Calculated properties

Within PBEsol, trigonal Ti5NbC3N3 (P3m1) is found to have a bulk modulus B of 290 GPa.

Within PBEsol, rhombohedral ordered Sr0.5Ca1.5Ag3Al (R3m) is found to have an atomic volume of 21 Å³/atom.

monoclinic Ca2CdI2Br4 (C2/m) was studied in rVV10, where its atomic volume equals 34 Å³/atom.

Within LAK, orthorhombic TiTaW4 (Cmmm) is found to have a D(E) averaged from about 0.2 eV below to about 0.2 eV above E_F of 0.688 states/eV per atom.